SiO₂(101) (α-cristobalite, 4.9 single silanols/nm²), band of the umbrella of CH3 bonded to N (4 modes per cell) at the reacting site after the step Hf-O-H* + SiH(NMe2)3 → Hf-O-SiH(NMe2)2* + HNMe2 (earlier: HfCl4 binds at O-H and loses Cl as HCl, then H2O replaces the grafted group's Cl with OH, releasing HCl (three times)), lateral cell size 1.6 nm² / rev-vdW-DF2 (remark: such values missed their lab check in r2SCAN+rVV10; the product may have lower forms) / intensity-weighted mean harmonic frequency: 1403 cm-1
2×1-reconstructed (100) face of silicon with one hydrogen atom chemisorbed on every dimer atom, band of the skeletal bend at Si bonded to B and three Si (mixed with the torsion of BH2 bonded to B; motion of the slab's own bonds; one mode per cell) at the reacting site after the step Si-H* + B2H6 → Si-B2H5* + H2, lateral cell size 1.2 nm² / rev-vdW-DF2 (remark: the product may have lower forms) / band position (harmonic approximation): 449 cm-1
monoclinic HfO₂(001) surface after amination, with 3.8 bridging NH₂ per nm² and 3.8 bridging OH per nm², band of the O-H stretch of hydrogen-bonded OH bonded to two Hf (the lower in wavenumber of 2 such; one mode per cell) at the reacting site after the step N-H* + MoO2Cl2 → N-MoO2Cl* + HCl, lateral cell size 1.1 nm² / r2SCAN+rVV10 (remark: such values missed their lab check in r2SCAN+rVV10; the product may have lower forms) / band position (harmonic approximation): 2834 cm-1 / harmonic wavenumber ν̃ of the deuterated analogue (D instead of H): 2070 cm-1
β-Si₃N₄(0001) with 6.0 NH₂/nm² and 6.0 NH/nm², band of the symmetric N-H stretch of NH2 bonded to Si (one mode per cell) at the reacting site before the step N-HfCl3* + N2H4 → N-HfCl2(NHNH2)* + HCl (earlier: HfCl4 binds at N-H and loses Cl as HCl), lateral cell size 1.5 nm² / r2SCAN+rVV10 (remark: such values missed their lab check in r2SCAN+rVV10) / band position (harmonic approximation): 3549 cm-1 / anharmonic wavenumber ν̃_anh (Morse approximation): 3392 cm-1 / harmonic wavenumber ν̃ of the deuterated analogue (D instead of H): 2568 cm-1
a-InGaZnO₄ with 6.9 surface OH sites per nm², band of the bend of OH bonded to two Zn (mixed with the bend of OH bonded to Ga; the higher in wavenumber of 2 such; one mode per cell) at the reacting site after the step O-HfCl3* + H2O → O-HfCl2(OH)* + HCl (earlier: HfCl4 binds at O-H and loses Cl as HCl), lateral cell size 1.2 nm² / r2SCAN+rVV10 (remark: such values missed their lab check in r2SCAN+rVV10; one small patch, and a learned potential made the glass; other bonds also changed, which the equation doesn't show; the product may have lower forms) / band position (harmonic approximation): 907 cm-1 / harmonic wavenumber ν̃ of the deuterated analogue (D instead of H): 675 cm-1
TiN(111) with the next N layer sites fully taken by O and one third of the O capped with H, band of the antisymmetric Mo-O stretch of O bonded to Mo (one mode per cell) at the reacting site after the step O-H* + MoO2Cl2 → O-MoO2Cl* + HCl, lateral cell size 0.9 nm² / PBEsol (remark: such values missed their lab check in r2SCAN+rVV10; an idealized termination; the product may have lower forms) / band position (harmonic approximation): 937 cm-1
GaAs, Ga vacancy paired with substitutional Si on the As site, charge -2, C3v symmetry, local vibrational mode: the only one, 2-fold degenerate / HSE06 at r2SCAN's lattice / harmonic vibrational frequency (64-site supercell, single k-point): 378 cm-1